Compound	Space group	System	Theory	Result
B3 N1 O3	R32, rhombohedral	-	HSE06 hybrid DFT	cell volume per atom 10.0 Å³ per atom
Al2 C1 Si1	R3m, rhombohedral	-	G0W0@r2SCAN	inelastic lifetime τ of 2 eV electrons in the G0W0 approximation 10.5 fs; inelastic mean free path (IMFP) of 2 eV electrons from G₀W₀ 8.0 nm; inelastic mean free path (IMFP) of 5 eV electrons from G₀W₀ 2.6 nm; G0W0 hole lifetime at 2 eV 12.1 fs; G0W0 hole inelastic mean free path at 2 eV 7.9 nm
TlSe-type TlInS2	I4/mcm, tetragonal	temperature: 600, bands: hse06, carriers: electrons, doping: 19	AMSET without the carriers' screening of phonons (r2SCAN's bands fitted to HSE06's, with spin-orbit coupling)	electron mobility at 600 K (AMSET) 11 cm²/(V s); electron drift mobility along the second-best axis at T = 600 K from AMSET 7 cm²/(V s); polar optical phonon (POP) fraction of intrinsic electron scattering at 600 K 97 %; inverse electron lifetime due to polar phonons in the impurity-free crystal at 600 K 389.1 per ps; μe (n = 10¹⁹ cm⁻³, 600 K, AMSET) 11 cm²/(V s); electrical conductivity at an electron concentration of 10¹⁹ cm⁻³ and 600 K (AMSET) 17 S/cm
Rb3Zn4As4Br	P4/mmm	(001) surface	r2SCAN meta-GGA	vacuum work function 1.85 eV